DFT results

| crystal | symmetry | case | method | remark | result | observed |
|---|---|---|---|---|---|---|
| Au2Ag6Sb | No. 71 | (010) slab, thickness t = 13.0 Å | HSE06 | - | theoretical band gap 0.00 eV | - |
| InGaZnO4 | Cm | - | PBEsol | - | median energy of the optical transitions 8.038 eV | - |
| TiTaV2O6 | No. 146 | neutral antisite vanadium on the titanium sublattice, 40-atom cell, chemical potentials of the pure elements | r2SCAN | - | formation energy 1.22 eV | - |
| NbCrSi | No. 189 | (10-10) slab, thickness t = 11.4 Å | PBEsol | - | surface energy 3.12 J/m² | - |
| CrZn4 | - | (110) film, about 13 Å thick ({210} on the underlying cubic axes), with Ag for the outermost Zn | r2SCAN | - | magnetic moment 0.79 μB per atom | - |
| SrYCuS3 | No. 11 | (010) slab, thickness t = 3.9 Å | HISS | doubtful: it includes the strain energy of another functional's geometry | surface energy 0.67 J/m² | - |
| NaLi2Ca6N3Se3 | C2/m | - | r2SCAN | - | theoretical band gap 1.13 eV | - |
| Na2TiGeO5 | P4/nmm | neutral Ge vacancy, 36-atom cell | HSE06 | - | theoretical widest gap near the Fermi level 2.215 eV; theoretical gap between filled and empty levels 2.215 eV; net spin moment of the cell 4 μB; largest spin moment on one atom 0.920 μB | - |
| Na3Ba3AsSb2 | No. 189 | (10-10) slab, thickness t = 21.6 Å | BEEF-vdW | - | electron affinity 2.65 eV | - |
| ZnGaAlS4 | No. 82 | - | HSE06 | - | theoretical widest gap near the Fermi level 4.032 eV; theoretical gap between filled and empty levels 4.032 eV | - |
| GeS2 | No. 122 | Nb_{Ge} defect, sublattice concentration 1/10 | HSE06 | doubtful | theoretical widest gap near the Fermi level 1.671 eV | undoped GeS2 (amorphous): optical gap 3.15 eV |
| Zr4InTe8 | R-3m | neutral C interstitial, 26-atom cell, from the pure elements | r2SCAN | - | formation energy 1.54 eV | - |
| AuCu2NiSn2 | No. 12 | - | HSE06 | doubtful: it includes the strain energy of another functional's geometry | formation energy -0.11 eV per atom | - |
| full-Heusler ScAu2Al | - | Pb_{Al} defect, sublattice concentration 1/8 | r2SCAN | - | substitution energy 0.95 eV | - |
| Sc2Co6B | No. 225 | - | r2SCAN | - | lattice constant a 7.427 Å | - |
| ordered In0.5Al0.5S | No. 5 | (100) slab, thickness t = 10.0 Å | PBEsol | - | theoretical smallest direct gap 1.470 eV | - |
| Pd4Au5 | - | slab model of the (001) surface, around 12 Å thick, {100} surface in the parent cubic setting, substitutional Cu on the outermost Au sites | PBEsol | - | density of states within about 0.2 eV of the Fermi level 0.694 states/eV per atom | - |
| La2Rh3Ge | No. 194 | - | HISS | - | theoretical band gap 0.00 eV | - |
| Mg3WO6 | No. 148 | Mo_{W} defect (site 1 of 2), sublattice concentration 1/4 | r2SCAN+D3(BJ)-ATM | - | substitution energy 1.27 eV | - |
| NbMoCo5Al | Amm2 | - | SevenNet-l3i5 (machine-learned potential) | - | volume 12.3 Å³ per atom | - |
| BaZn2Sb2 | - | slab model of the (100) surface, approximately 13 Å thick, indexed in the ordered unit cell, with Hg on the outermost Zn sites | PBEsol | - | work function 4.16 eV | - |
| La5Ga2Sn | No. 140 | neutral La_{Ga} defect, 32 atoms per supercell | BEEF-vdW | - | density of states within about 0.4 eV of the Fermi level 1.153 states/eV per atom | - |
| InGa2B2Sb5 | No. 8 | neutral Cu_{i} defect, 30-atom cell, chemical potentials of the pure elements | r2SCAN | doubtful: it includes the strain energy of another functional's geometry | formation energy 1.78 eV | - |
| WNi2Si3 | No. 26 | - | BLYP | - | density of states within about 0.4 eV of the Fermi level 0.293 states/eV per atom | - |